| compound | symmetry | case | theory | result |
|---|---|---|---|---|
| ordered Hg0.5Cd0.5Se0.75Te0.25 | No. 115 | - | PBEsol | enthalpy of formation -0.4 eV atom⁻¹ |
| Si2CGe | No. 122 | -0.75% (001) biaxial strain | PBEsol on HSE06 bands + SOC | directionally averaged electron mobility at 300 K 2067 cm²/Vs; mean μe in the strained plane at 300 K 2912 cm²/Vs; cross-plane electron mobility (normal to the strained plane, 300 K) 376.6 cm²/Vs; directionally averaged hole mobility at 300 K 60.30 cm²/Vs; μp (∥ strained plane, avg., 300 K) 60.24 cm²/Vs; μp normal to the strained plane at 300 K 60.42 cm²/Vs |
| Cd4Hg3S6Se | No. 160 | - | HISS+SOC | average electron effective mass 0.12 m_e |
| Nb-Ir compound Nb8Ir | No. 139 | - | rev-vdW-DF2 | calculated Eg 0.0 eV |
| WRh | P4/mmm | - | r2SCAN | room-temperature resistivity 7 μΩ·cm |
| Rb3Al2GaBi3H3 | No. 146 | - | LDA | enthalpy of formation -0.3 eV atom⁻¹ |
| ordered InAs0.4Sb0.6 | No. 44 | - | r2SCAN | enthalpy of formation -0.3 eV atom⁻¹ |
| ordered LiCd0.5Zn0.5As | No. 160 | - | r2SCAN | density 4.997 g/cm^3; mean NN distance 2.595 Å; unit-cell parameter a 4.310 Å; unit cell dimension c 21.16 Å; mean bond length between the As site and its 8 nearest neighbours 2.643 Å |